Calculated properties

compound, space group, functional, remark, result, observed
FeCrO2, R-3m, r2SCAN+U, -, maximum local magnetic moment 2.97 μB; volume magnetization μ0M 1.59 T; magnitude of the spin polarisation P at the Fermi energy 22 %; ferromagnetic stabilization energy relative to the lowest competing magnetic order 11.2 meV per magnetic atom, -
CeAg2Al5, "Immm, orthorhombic", r2SCAN meta-GGA, the magnetic order is undecided, maximum local magnetic moment 1.06 μB; volume magnetization μ0M 0.09 T; magnitude of the spin polarisation P at the Fermi energy 4 %; ferromagnetic stabilization energy relative to the lowest competing magnetic order 3 meV per magnetic atom, -
MgFe2CrO6, "Ima2, orthorhombic", r2SCAN meta-GGA, -, maximum local magnetic moment 3.77 μB; volume magnetization μ0M 0.00 T; ferromagnetic stabilization energy relative to the lowest competing magnetic order -226 meV per magnetic atom, -
MnSeO4, "Pnma, orthorhombic", r2SCAN+U+rVV10, -, maximum local magnetic moment 4.18 μB; volume magnetization μ0M 0.00 T; ferromagnetic stabilization energy relative to the lowest competing magnetic order -12 meV per magnetic atom, "ordered moment 5 μB (CuSO4 type, for Mn, neutron diffraction)"
NaRu2Ge2, I4/mmm, r2SCAN meta-GGA, the magnetic order is undecided, maximum local magnetic moment 0.26 μB; volume magnetization μ0M 0.00 T; magnitude of the spin polarisation P at the Fermi energy 0.0 %; ferromagnetic stabilization energy relative to the lowest competing magnetic order -1 meV per magnetic atom, -
Li3Co2RuO6, "C2/m, monoclinic", r2SCAN+U, the magnetic order is undecided, maximum local magnetic moment 2.54 μB; volume magnetization μ0M 0.00 T; ferromagnetic stabilization energy relative to the lowest competing magnetic order -31 meV per magnetic atom, -
LaUSb2S2, "P4/nmm, tetragonal", r2SCAN meta-GGA, the magnetic order is undecided, maximum local magnetic moment 2.54 μB; volume magnetization μ0M 0.21 T; magnitude of the spin polarisation P at the Fermi energy 56 %; ferromagnetic stabilization energy relative to the lowest competing magnetic order 0.0 meV per magnetic atom, -
Cs4Co3O8, P-4, r2SCAN+U, the magnetic order is undecided, maximum local magnetic moment 2.68 μB; volume magnetization μ0M 0.00 T; magnitude of the spin polarisation P at the Fermi energy 0.0 %; ferromagnetic stabilization energy relative to the lowest competing magnetic order -194 meV per magnetic atom, -
K8Fe3S8, "C2, monoclinic", r2SCAN meta-GGA, -, maximum local magnetic moment 3.51 μB; volume magnetization μ0M 0.09 T; ferromagnetic stabilization energy relative to the lowest competing magnetic order -106.5 meV per magnetic atom, -
Ca2EuNi3Si3, "P-62m, hexagonal", DFT (PBE), -, maximum local magnetic moment 6.62 μB; volume magnetization μ0M 0.00 T; magnitude of the spin polarisation P at the Fermi energy 0.0 %; ferromagnetic stabilization energy relative to the lowest competing magnetic order -7 meV per magnetic atom, -
Fe2BeSi, P4/nmm, r2SCAN meta-GGA, -, maximum local magnetic moment 2.16 μB; volume magnetization μ0M 0.54 T; magnitude of the spin polarisation P at the Fermi energy 25 %, -
UIrPtSi2, P4/nmm, r2SCAN meta-GGA, -, maximum local magnetic moment 2.31 μB; volume magnetization μ0M 0.00 T; magnitude of the spin polarisation P at the Fermi energy 0.0 %; ferromagnetic stabilization energy relative to the lowest competing magnetic order -74.8 meV per magnetic atom, -
Mn6Fe3Ga, I41md, r2SCAN meta-GGA, the magnetic order is undecided, maximum local magnetic moment 3.78 μB; volume magnetization μ0M 0.57 T; magnitude of the spin polarisation P at the Fermi energy 15 %; ferromagnetic stabilization energy relative to the lowest competing magnetic order -101 meV per magnetic atom, -
Ni3MnFe2O8, "Cm, monoclinic", r2SCAN meta-GGA, -, maximum local magnetic moment 3.78 μB; volume magnetization μ0M 0.41 T; ferromagnetic stabilization energy relative to the lowest competing magnetic order -163 meV per magnetic atom, -
MnPa2O6, "Cmcm, orthorhombic", r2SCAN+U, -, maximum local magnetic moment 4.36 μB; volume magnetization μ0M 0.00 T; ferromagnetic stabilization energy relative to the lowest competing magnetic order -1 meV per magnetic atom, -
cubic TlMnCl3, -, r2SCAN+rVV10, -, maximum local magnetic moment 4.34 μB; volume magnetization μ0M 0.00 T; ferromagnetic stabilization energy relative to the lowest competing magnetic order -83 meV per magnetic atom, "TlMnCl3 (phase not stated): ordered moment 4.7 μB (for Mn, 77 K)"